First-principles data

formula & system & theory & remark & result \\
\hline
freestanding Hf$_{0.5}$Zr$_{0.5}$O$_2$ membrane with (110) faces and 7 cation layers, derived from the polar oIII polymorph (Pca2_1) & spontaneous polarization along c, Hf/Zr/Hf/Zr plane sequence, bare slab & r²SCAN+rVV10 & not checked against measurements & effective coordination number (ECN) in cation layer 7, counting from the face with higher E$_{vac}$ 5.3 \\
freestanding ZrO$_2$ membrane with (011) faces and 8 cation layers, derived from the polar oIII polymorph (Pca2_1) & c as the polar axis, uptake of 1 H$_2$O per surface plus transfer of 1 H⁺ from the positive to the negative surface, cell area 38 Å² & r²SCAN+rVV10 & not checked against measurements & ECN of cation layer 7 from the P+ surface 6.7; ECN of cation layer 8 from the P+ surface 5.8 \\
freestanding HfO$_2$ membrane with (011) faces and 8 cation layers, derived from the polar oIII polymorph (Pca2_1) & polar axis: c, adsorbed NH$_3$: 1 per face, cell area: 37 Å² & r²SCAN+rVV10 & not checked against measurements; it may have no barrier to the lower form; only metastable & ECN of cation layer 7 from the P+ surface 6.4; ECN of cation layer 8 from the P+ surface 5.8 \\
(0001) slab in vacuum with 7 cation layers cleaved from bulk wurtzite AlN (space group P6_3mc) & no adsorbates & r²SCAN+rVV10 & not checked against measurements; it may have no barrier to the lower form; only metastable & ECN of cation layer 7 from the P+ surface 3.8 \\
unsupported ultrathin film of alpha-phase Al$_2$O$_3$ (corundum, R$\bar{3}$c) consisting of 14 cation layers parallel to (01$\bar{1}$2) & Miller indices referred to a 4.8 × 4.8 × 13.0 Å cell, clean surface & r²SCAN+rVV10 & not checked against measurements & effective coordination number in cation layer 7 from the surface, averaged over both faces 5.8 \\
free-standing rock-salt (Fm-3m) MgO(210) slab with 26 cation layers & no adsorbates & r²SCAN+rVV10 & not checked against measurements & effective coordination number in cation layer 7 from the surface, averaged over both faces 6.0; effective coordination number in cation layer 8 from the surface, averaged over both faces 6.0; effective coordination number in cation layer 9 from the surface, averaged over both faces 6.0; effective coordination number in cation layer 10 from the surface, averaged over both faces 6.0; effective coordination number in cation layer 11 from the surface, averaged over both faces 6.0; effective coordination number in cation layer 12 from the surface, averaged over both faces 6.0 \\